First-principles data

Within TM, CoGa2Mg(010) (P2_1/c) (film thickness 7.1 Å) (remark: doubtful: it includes the strain energy of another functional's geometry) is found to have a surface energy σ of 1.87 J m⁻².

Within PET-OMAD-S (machine-learned potential), the (11-20) surface of Pb2CdSnSe4 (R3m) (6.3 Å film) is found to have a surface energy σ of 0.48 J m⁻².

Within GGA-PBEsol, the (11-20) surface of LaScNi2Si2 (P-3m1) (6.2 Å film) is found to have a surface energy σ of 1.78 J m⁻².

Within vdW-DF3-opt1, Ba3Sn2(100) (P4_32_12) (film thickness 13.1 Å) (remark: doubtful: it includes the strain energy of another functional's geometry) is found to have a surface energy σ of 0.66 J m⁻².

Within GGA-PBEsol, ordered InAs0.2Sb0.8(11-20) (R-3m) (film thickness 6.3 Å) is found to have a surface energy σ of 0.50 J m⁻².

Within r²SCAN, CuGeSr(11-20) (P-6m2) (film thickness 6.2 Å) is found to have a surface energy σ of 0.99 J m⁻².

PtSr2Zn(100) (P2_1/m) (film thickness 11.5 Å) was studied in GGA-PBEsol, where its surface energy σ equals 0.57 J m⁻².

Ga2NiSc(010) (Cmcm) (film thickness 14.2 Å) was studied in HSE (remark: doubtful: it includes the strain energy of another functional's geometry), where its surface energy σ equals 1.51 J m⁻².

Within GGA-PBEsol, ordered GaP0.2As0.4Sb0.4(100) (I-4m2) (film thickness 8.2 Å) is found to have a surface energy σ of 0.61 J m⁻².

C3Hf2V(110) (I4/mmm) (film thickness 9.0 Å) was studied in GGA-PBEsol, where its surface energy σ equals 1.50 J m⁻².

Cu2Ni(10-11) (P-3m1) (film thickness 10.2 Å) was studied in GGA-PBEsol, where its surface energy σ equals 1.91 J m⁻².

Within r²SCAN, the (10-10) surface of Zr3Ir2RhGa3 (P-62m) (6.2 Å film) is found to have a surface energy σ of 2.23 J m⁻².

Within HSE, ordered Pt2Ge0.2Si0.8(100) (C2/m) (film thickness 10.2 Å) (remark: doubtful: it includes the strain energy of another functional's geometry) is found to have a surface energy σ of 1.54 J m⁻².

Within GGA-PBEsol, the (001) surface of Ca2NF (Fd-3m) (12.3 Å film) is found to have a surface energy σ of 0.66 J m⁻².

Within r²SCAN, C4NbTa2Ti(110) (P4mm) (film thickness 6.6 Å) is found to have a surface energy σ of 1.64 J m⁻².

Within HSE, Ag2Mg6Pt(10-11) (P-3m1) (film thickness 11.0 Å) (remark: doubtful: it includes the strain energy of another functional's geometry) is found to have a surface energy σ of 0.86 J m⁻².

Within r2SCAN+D3(BJ)-ATM, TaTi8(110) (I4/mmm) (film thickness 18.4 Å) is found to have a surface energy σ of 2.01 J m⁻².

The (110) surface of TaRuAu (I4mm) (11.7 Å film) was studied in HSEsol (remark: doubtful: it includes the strain energy of another functional's geometry), where its surface energy σ equals 2.43 J m⁻².

La2MgO6Si(100) (I4/m) (film thickness 8.0 Å) was studied in MACE-MPA-0 (machine-learned potential), where its surface energy σ equals 0.97 J m⁻².

Within HSE, the (10-10) surface of Hf2TiAl3 (P63/mmc) (13.9 Å film) (remark: doubtful: it includes the strain energy of another functional's geometry) is found to have a surface energy σ of 1.81 J m⁻².

NbTi2Zn(100) (I4/mmm) (film thickness 3.9 Å) was studied in TM (remark: doubtful: it includes the strain energy of another functional's geometry), where its surface energy σ equals 2.15 J m⁻².

Within DFT-LDA, the (10-11) surface of Mg2In7 (P-31m) (8.4 Å film) (remark: doubtful: it includes the strain energy of another functional's geometry) is found to have a surface energy σ of 0.50 J m⁻².

Within r2SCAN+D3(BJ), Al2Mo(001) (Cmcm) (film thickness 7.3 Å) is found to have a surface energy σ of 2.73 J m⁻².

Within GGA-PBEsol, Cu2Nb3(110) (I4/mmm) (film thickness 9.2 Å) is found to have a surface energy σ of 2.15 J m⁻².

Within HISS, NNb2Zr(101) (P4/nmm) (film thickness 9.4 Å) (remark: doubtful: it includes the strain energy of another functional's geometry) is found to have a surface energy σ of 2.60 J m⁻².

F6InZn(11-20) (R-3) (film thickness 5.3 Å) was studied in SevenNet-0 (machine-learned potential), where its surface energy σ equals 0.20 J m⁻².

Within r²SCAN, ordered LaAs0.5Sb0.5(11-20) (P6_3/mmc) (film thickness 8.8 Å) is found to have a surface energy σ of 0.92 J m⁻².

Pt2W(001) (Cmcm) (film thickness 11.3 Å) was studied in EAM (force field), where its surface energy σ equals 2.05 J m⁻².

The (11-20) surface of BaMgCu2 (R-3m) (9.0 Å film) was studied in r²SCAN, where its surface energy σ equals 0.70 J m⁻².

BaCuSn(010) (C2/m) (film thickness 8.7 Å) was studied in r²SCAN, where its surface energy σ equals 0.87 J m⁻².

Within vdW-DF3-opt1, the (001) surface of Mn2Fe (C2/c) (9.8 Å film) (remark: doubtful: it includes the strain energy of another functional's geometry) is found to have a surface energy σ of 3.18 J m⁻².

Within N12, the (101) surface of Ba2Ag (I4/mmm) (11.7 Å film) (remark: doubtful: it includes the strain energy of another functional's geometry) is found to have a surface energy σ of 0.56 J m⁻².